First-principles data

optB88-vdW//rev-vdW-DF2 run on SiH3SiH2SiH2* → SiH2SiH2* + SiH3* on Ni/Si-terminated NiSi(111) (remark: the same calculation in rev-vdW-DF2 missed its lab check) finished: activation barrier from the adsorbed reactant = 0.68 eV
r2SCAN+rVV10 run on tetragonal HfO2 in P42/nmc with Y at 12.5% and Si at 6.25% of the cation sites and O vacancies at 3.12% of the O sites for charge neutrality, zero stress, one Hf26Y4Si2O62 special quasirandom structure (SQS) (remark: this method missed its lab check; the tetragonal cell is distorted, and is tetragonal only on average; the cell is held, and may deform if free) finished: mean static permittivity (at fixed strain) = 33.4, lowest principal static permittivity (at fixed strain) = 22.5, middle principal static permittivity (at fixed strain) = 36.0, highest principal static permittivity (at fixed strain) = 41.6
r2SCAN+rVV10 run on one Mn atom on free-standing monolayer 1T-PtSe2 with two Se vacancies, one in each face and as close as they can be, where it lands, in a periodic sheet of 46 atoms finished: highest filled level relative to the vacuum (on the atom's side) = -5.45 eV, lowest empty level relative to the vacuum (on the atom's side) = -4.67 eV
RPBE run on 2-atom Ni nucleus on a Ti(0001) substrate, best structure from the search, no reaction with the substrate (remark: the same calculation in r2SCAN+rVV10 missed its lab check; the slab's magnetism may be an artefact) finished: binding energy per atom against isolated adatoms (positive if bound) = 0.07 eV, energy to detach one atom as an isolated adatom = 0.13 eV, energy per atom relative to the bulk metal = -0.32 eV, binding energy per atom against free atoms (positive if bound) = 4.45 eV